We ran HSE06 ΔSCF on r2SCAN+rVV10 geometries on a surface Al atom (bonded to 3 O, and to Se of the adsorbate; 0.6 Å above the adsorbate-free surface's top heavy atom) beside reacted H2Se (split into HSe (on Al) and H (on O)) on clean α-Al2O3(0001) (surface coverage 0.73 nm⁻²) (remark: its lab check passed, but had no case like this; its calibration, in a metal, may not carry over; other products may be lower) and found that its Al 2p3/2 BE (vs. E_vac of the adsorbate-free surface, one-point calibration to experiment) is 78.30 eV.
When a coherent rutile TiO2/HfO2 multilayer with periodic (001) stacking (3 and 1 cation planes in turn, stress-free, space group Imma, the ideal rutile cell's axes a ≤ b) is calculated with DFT (LDA) (remark: not checked against measurements), the unit cell parameter a is 4.619 Å, the unit cell parameter b is 4.619 Å, the lattice parameter c is 2.998 Å, the formula unit volume Vfu is 31.97 Å3 and the max. cell-angle deviation from 90° is 0.9 degrees.